Computed values

Task: estimate the DFT-r2SCAN result for Gd$_3$BiO$_3$ (gadolinium bismuth oxide) [C2/m].
Answer: average phonon frequency of the Gd atoms 121 1/cm, average phonon frequency of the Bi atoms 80 1/cm and average phonon frequency of the O atoms 360 1/cm

Task: estimate the DFT-r2SCAN result for ordered ZnSe$_{0.8}$S$_{0.2}$ [P3m1].
Answer: average phonon frequency of the Zn atoms 148 1/cm, average phonon frequency of the Se atoms 162 1/cm and average phonon frequency of the S atoms 253 1/cm

Q: What does DFT-r2SCAN give for La$_4$YN$_5$ (lanthanum yttrium nitride) [I4]?
A: The average phonon frequency of the La atoms is 125 1/cm, the average phonon frequency of the Y atoms is 167 1/cm and the average phonon frequency of the N atoms is 316 1/cm.

Q: What does r2SCAN+rVV10 give for AgAlSiSe4 [I-4]?
A: The average phonon frequency of the Ag atoms is 78 1/cm, the average phonon frequency of the Al atoms is 305 1/cm, the average phonon frequency of the Si atoms is 364 1/cm and the average phonon frequency of the Se atoms is 151 1/cm.

Q: What does DFT-r2SCAN give for LaY3V4O16 [C222]?
A: The average phonon frequency of the La atoms is 149 1/cm, the average phonon frequency of the Y atoms is 175 1/cm, the average phonon frequency of the V atoms is 429 1/cm and the average phonon frequency of the O atoms is 426 1/cm.

Task: estimate the DFT-r2SCAN result for iridium tetrafluoride [Fdd2].
Answer: average phonon frequency of the Ir atoms 186 1/cm and average phonon frequency of the F atoms 346 1/cm

Q: What does DFT-r2SCAN give for Mg$_7$Si$_2$O$_8$(OH)$_6$ phase A?
A: The average phonon frequency of the Mg atoms is 330 1/cm, the average phonon frequency of the H atoms is 1711 1/cm, the average phonon frequency of the Si atoms is 586 1/cm and the average phonon frequency of the O atoms is 472 1/cm.

Q: What does DFT-r2SCAN give for AuTaS2 [P-6m2]?
A: The average phonon frequency of the Au atoms is 73 1/cm, the average phonon frequency of the Ta atoms is 160 1/cm and the average phonon frequency of the S atoms is 346 1/cm.

Task: estimate the r2SCAN+rVV10 result for Ba$_3$Si$_2$As$_4$ [C2/c].
Answer: average phonon frequency of the Ba atoms 82 1/cm, average phonon frequency of the Si atoms 311 1/cm and average phonon frequency of the As atoms 141 1/cm

Q: What does r2SCAN+U give for Y$_2$FeO$_5$ (yttrium iron oxide) [Pnma]?
A: The average phonon frequency of the Y atoms is 178 1/cm, the average phonon frequency of the Fe atoms is 303 1/cm and the average phonon frequency of the O atoms is 402 1/cm.

Task: estimate the r2SCAN+rVV10 result for stannite-type Cu₂HgSnTe₄.
Answer: average phonon frequency of the Cu atoms 124 1/cm, average phonon frequency of the Hg atoms 61 1/cm, average phonon frequency of the Sn atoms 127 1/cm and average phonon frequency of the Te atoms 114 1/cm

Task: estimate the DFT-r2SCAN result for Ba$_2$BiScO$_6$ (barium bismuth scandium oxide) [Fm$\bar{3}$m].
Answer: average phonon frequency of the Ba atoms 99 1/cm, average phonon frequency of the Bi atoms 171 1/cm, average phonon frequency of the Sc atoms 279 1/cm and average phonon frequency of the O atoms 353 1/cm

Q: What does r2SCAN+U give for cesium hexafluoronickelate(IV) [Fm$\bar{3}$m]?
A: The average phonon frequency of the Cs atoms is 63 1/cm, the average phonon frequency of the Ni atoms is 393 1/cm and the average phonon frequency of the F atoms is 310 1/cm.

Q: What does r2SCAN+U give for K$_2$TiF$_5$ (potassium titanium fluoride) [Pnma]?
A: The average phonon frequency of the K atoms is 122 1/cm, the average phonon frequency of the Ti atoms is 319 1/cm and the average phonon frequency of the F atoms is 257 1/cm.

Task: estimate the r2SCAN+rVV10 result for CuMn$_2$InSe$_4$ (copper manganese indium selenide) [I$\bar{4}$2m].
Answer: average phonon frequency of the Cu atoms 116 1/cm, average phonon frequency of the Mn atoms 164 1/cm, average phonon frequency of the In atoms 122 1/cm and average phonon frequency of the Se atoms 150 1/cm

Task: estimate the r2SCAN+rVV10 result for InAl3Sb4 [P-43m].
Answer: average phonon frequency of the In atoms 121 1/cm, average phonon frequency of the Al atoms 273 1/cm and average phonon frequency of the Sb atoms 122 1/cm